Computed values

Q: What does r²SCAN+SOC give for SrLaNi2N2 (strontium lanthanum nickel nitride) (No. 115)?
A: The net magnetization is 0.17 μB per atom.

Q: What does optB88-vdW give for Ag$_2$FeBr$_4$ (Cmmm, No. 65)?
A: The net magnetization is 0.57 μB per atom.

Task: estimate the optB88-vdW result for Co$_2$Ni$_3$Cu (P4/mmm, No. 123).
Answer: net magnetization 0.82 μB per atom

Task: estimate the DFT-LDA result for VSTe (P3m1, No. 156).
Answer: net magnetization 0.00 μB per atom

Q: What does HSEsol give for CaInVF6 (P312) (-2.25% uniaxial strain along [0001])?
A: The net magnetization is 0.22 μB per atom.

Task: estimate the r²SCAN+rVV10 result for Fe$_3$AlGe$_2$ (Cmmm, No. 65).
Answer: net magnetization 0.98 μB per atom

Q: What does AM05 give for L21 MnCo$_2$Al?
A: The net magnetization is 1.00 μB per atom.
In experiments on it, the saturation moment per atom is 1 μB.

Task: estimate the HSE06 hybrid DFT result for DyY2Si6 (R-3m).
Answer: net magnetization 0.54 μB per atom

Task: estimate the HSE06 hybrid DFT result for CsCl-type CoHf.
Answer: net magnetization 0.50 μB per atom

Q: What does r2SCAN meta-GGA give for Mg3VO4 (P2/c) (-2.4% biaxial strain in the (100) plane)?
A: The net magnetization is 0.00 μB per atom.

Q: What does r2SCAN meta-GGA give for Sr$_2$Cr$_2$OS$_2$F$_2$ (I4/mmm, No. 139) (pressurized to 12 GPa)?
A: The net magnetization is 0.86 μB per atom.

Task: estimate the r2SCAN meta-GGA result for SrMoF6 (I4/m) (-1% uniaxial strain along [110]).
Answer: net magnetization 0.25 μB per atom